First-principles data

Within DFT-PBEsol, ordered Hf0.5Ti0.5(310) (Pm-3m, no. 221) is found to have a surface energy σ of 1.84 J m⁻².
A (100)-oriented surface of MnAl3N4 (manganese aluminum nitride) (Cm, no. 8) was studied in DFT-r2SCAN, where its surface energy σ equals 1.92 J m⁻².
Within DFT-r2SCAN, a (01-12)-oriented surface of Ta3O (tantalum oxide) (R-3c, no. 167) is found to have a surface energy σ of 1.89 J m⁻².
A (001)-oriented surface of Fe3ReO8 (iron rhenium oxide) (P1, no. 1) was studied in DFT-r2SCAN (remark: may be polar), where its surface energy σ equals 0.40 J m⁻².
A (100)-oriented surface of Ti-Mn-Fe-Al compound TiMnFeAl (F-43m, no. 216) was studied in DFT-r2SCAN, where its surface energy σ equals 2.03 J m⁻².
Within r²SCAN+rVV10, InGaGe2Te(114) (Imma, no. 74) is found to have a surface energy σ of 0.75 J m⁻².
Within r²SCAN+rVV10, a (011)-oriented surface of Li-Ga-Bi compound Li3GaBi2 (Ibam, no. 72) is found to have a surface energy σ of 0.51 J m⁻².
Within DFT-r2SCAN, a (112)-oriented surface of Nb-V-Au compound NbV5Au2 (P-4m2, no. 115) is found to have a surface energy σ of 2.25 J m⁻².
The (10-10) surface of Mn2Fe2Co (R3m) was studied in DFT-r2SCAN, where its surface energy σ equals 2.25 J m⁻².
LiNbO3-type manganese metastannate(11-23) was studied in DFT-r2SCAN, where its surface energy σ equals 1.02 J m⁻².
A (210)-oriented surface of Li-Cd-In-Bi compound LiCdIn3Bi4 (P-43m, no. 215) was studied in r²SCAN+rVV10, where its surface energy σ equals 0.48 J m⁻².
Within DFT-r2SCAN, a (011)-oriented surface of CeMnFeB6 (cerium manganese iron boride) (C2/m, no. 12) is found to have a surface energy σ of 2.08 J m⁻².
Ag4TaSb3O12(10-14) (R3m, no. 160) was studied in DFT-r2SCAN (remark: may be polar), where its surface energy σ equals 1.26 J m⁻².
A (01-15)-oriented surface of ZrTaN3 (zirconium tantalum nitride) (R3c, no. 161) was studied in DFT-r2SCAN, where its surface energy σ equals 1.84 J m⁻².
cubic barium bismuthate(110) (Fm-3m, no. 225) was studied in DFT-r2SCAN, where its surface energy σ equals 0.58 J m⁻².
A (001)-oriented surface of Ca2ScOsO6 (calcium scandium osmium oxide) (P21/c, no. 14) was studied in DFT-r2SCAN (remark: may be polar), where its surface energy σ equals 1.45 J m⁻².
Within r²SCAN+rVV10, the (0001) surface of SnSb4Se4 (P-3m1) is found to have a surface energy σ of 0.19 J m⁻².
Within DFT-r2SCAN, a (10-11)-oriented surface of La-Hg compound LaHg2 (P63/mmc, no. 194) is found to have a surface energy σ of 0.78 J m⁻².
Within DFT-r2SCAN, Cd3InCr8AsS15(100) (Pm, no. 6) (remark: may be polar) is found to have a surface energy σ of 0.93 J m⁻².
A (001)-oriented surface of Li-Pt-Al compound Li3Pt6Al (Cmmm, no. 65) was studied in DFT-r2SCAN, where its surface energy σ equals 1.50 J m⁻².
defect chalcopyrite zinc gallium selenide(102) was studied in r²SCAN+rVV10, where its surface energy σ equals 0.67 J m⁻².
Within DFT-r2SCAN, the (110) surface of rutile-type ZrO2 (P42/mnm) is found to have a surface energy σ of 1.12 J m⁻². Experiment gives ZrO2 (monoclinic, P21/c) a mean surface energy of 1.9 J/m² (surface enthalpy, derived from experimental data).
The (001) surface of Bi3Sb5Te3Se9 (P21/m) was studied in r²SCAN+rVV10, where its surface energy σ equals 0.14 J m⁻².
Within DFT-r2SCAN, a (100)-oriented surface of Mn-Nb-Sn compound Mn2NbSn (Fm-3m, no. 225) is found to have a surface energy σ of 1.49 J m⁻².
Within DFT-r2SCAN, dhcp iron monohydride(10-10) is found to have a surface energy σ of 1.54 J m⁻².
The (001) surface of Mn6RhAl (Amm2) was studied in DFT-r2SCAN, where its surface energy σ equals 1.63 J m⁻².
The (211) surface of Zn11P6S2 (I-43m) was studied in r²SCAN+rVV10 (remark: perhaps lowered by a distortion), where its surface energy σ equals 0.89 J m⁻².
A (001)-oriented surface of Y-Co compound YCo (I41/amd, no. 141) was studied in DFT-r2SCAN, where its surface energy σ equals 1.26 J m⁻².
Within r²SCAN+rVV10, a (0001)-oriented surface of MnNb3Se8 (manganese niobium selenide) (R3m, no. 160) is found to have a surface energy σ of 0.20 J m⁻².
Within DFT-r2SCAN, Ti2BC(112) (C2/m, no. 12) is found to have a surface energy σ of 2.82 J m⁻².
Within DFT-r2SCAN, a (11-23)-oriented surface of BaAuAs (barium gold arsenide) (P63/mmc, no. 194) is found to have a surface energy σ of 0.67 J m⁻².
perovskite CaNbO3(011) was studied in DFT-PBEsol, where its surface energy σ equals 1.39 J m⁻².